First-principles data

With PBEsol+D3(BJ), we obtain for BaLi2Se2 (P-3m1, trigonal) a volume of 23.8 Å³/atom.